ZrCo3B2 (space group No. 191), geometry optimized at the r²SCAN level
functional: HSE06 + Boltzmann transport with a constant mean free path
remark: the same calculation in r2SCAN missed its lab check; the lattice has imaginary phonons at 295 K in one or more functionals; the mean Hall coefficient's sign depends on the scattering that is assumed; so anisotropic that a polycrystal's value can lie far from the mean
low-field Hall coefficient R_0 for H ∥ a at T = 295 K: 0.304 ×10⁻¹⁰ m³/C
R_H (ordinary, B → 0, B ∥ c, T = 295 K, negative if electron-like): 1.45 ×10⁻¹⁰ m³/C
orientationally averaged weak-field ordinary Hall coefficient at 295 K: 0.686 ×10⁻¹⁰ m³/C